Calculated properties

crystal, system, functional, remark, result
free-standing rutile (P42/mnm) SnO2(101) slab with 2 cation layers, clean surface, r²SCAN+rVV10, not checked against measurements, "effective co-ordination number of cation layer 1, counting inwards from each face and averaging the two 4.8"
"5-cation-layer CeO2(111) slab (fluorite, Fm-3m) in vacuum", bare slab subjected to a biaxial strain of +2%, r²SCAN+rVV10, not checked against measurements, "effective co-ordination number of cation layer 1, counting inwards from each face and averaging the two 6.9; effective co-ordination number of cation layer 2, counting inwards from each face and averaging the two 7.9; effective co-ordination number of cation layer 3, counting inwards from each face and averaging the two 7.9"
a free-standing (0001) film of 4 cation layers cut from hexagonal (P-3m1) La2O3, "indexed on a 3.9 × 3.9 × 6.1 Å cell, 2×2 cell, with 3 × (O replaced by 2 F) on each face per 53 Å² cell", r²SCAN+rVV10, "not checked against measurements; the film left that phase as it relaxed, and what it became depends on the search; the phase may yet survive in DFT", "effective co-ordination number of cation layer 1, counting inwards from each face and averaging the two 6.1; effective co-ordination number of cation layer 2, counting inwards from each face and averaging the two 6.4"
a free-standing (112) film of 8 cation layers cut from tetragonal (P42/nmc) Hf0.5Zr0.5O2, "indexed on a 3.6 × 3.6 × 5.2 Å cell, Hf and Zr in alternate planes, with 5 H2O taken up on each face per 37 Å² cell", r²SCAN+rVV10, not checked against measurements; it may have no barrier to the lower form; some molecules are loosely bound and turn easily; sensitive to the arrangement of H; only metastable, "effective CN in cation plane 1, counted from the surface of higher vacuum energy 6.4; effective CN in cation plane 2, counted from the surface of higher vacuum energy 6.1; effective CN in cation plane 3, counted from the surface of higher vacuum energy 6.3; effective CN in cation plane 4, counted from the surface of higher vacuum energy 6.3; effective CN in cation plane 5, counted from the surface of higher vacuum energy 6.5; effective CN in cation plane 6, counted from the surface of higher vacuum energy 6.2"